Calculations on CaPd2O2(SeO4) (space group Pnma) with r2SCAN yield a net magnetization of 0.00 μB/atom.
Calculations on Pd5Te3 (space group Pmmn) with r2SCAN+rVV10 yield a net magnetization of 0.00 μB/atom.
With r2SCAN, we obtain for CuNiW2 (space group I-4m2, #119) a net magnetization of 0.18 μB/atom.
Calculations on Al3Bi4Ta3 (space group P3m1, #156) with r2SCAN+rVV10 yield a net magnetization of 0.00 μB/atom.
Calculations on Au4MoO4 (space group P-42m, #111) with r2SCAN yield a net magnetization of 0.00 μB/atom.
With HSE06, we obtain for CoMnNaRbSe3 (space group C2/m, #12) a net magnetization of 0.00 μB/atom.
With r2SCAN+rVV10, we obtain for Rh2S5Zr (space group Cmcm, #63) a net magnetization of 0.00 μB/atom.
With B3LYP, we obtain for ordered Ba0.5Sr0.5TiO3 (space group P4/mmm, #123) a net magnetization of 0.00 μB/atom.
Calculations on Ni3P3S5Sc7 (space group Pm, #6) with r2SCAN yield a net magnetization of 0.00 μB/atom.
With r2SCAN+rVV10, we obtain for Nb2OTe2 (space group P2_1/m, #11) (remark: the magnetic order is undecided) a net magnetization of 0.02 μB/atom.
With r2SCAN, we obtain for Fe4N4Na (space group R-3m, #166) a net magnetization of 0.00 μB/atom.
With r2SCAN+rVV10, we obtain for KrF2 (space group P21/c) a net magnetization of 0.00 μB/atom.